Calculated properties

At the r2SCAN meta-GGA level, the potassium thallium aluminum fluoride KTl2AlF6 (Fm-3m) shows a lowest ω_opt(Γ) (< 0 if imaginary) of -47.59 cm⁻¹.
At the r2SCAN0 level, Mg2Zn2S3Te (P3m1) shows a computed Eg^dir of 2.086 eV.
At the PET-OMat-S (machine-learned potential) level, the Nb-Pd compound NbPd4 (I4/m) (-1.5% biaxial strain in the (001) plane) shows a lowest ω_opt(Γ) (< 0 if imaginary) of 131.1 cm⁻¹.
According to HSE06 hybrid DFT, the cesium sodium aluminum hydride Cs2NaAlH6 (Fm-3m) (remark: doubtful: it includes the strain energy of another functional's geometry) has a heat of formation of -0.3 eV atom⁻¹.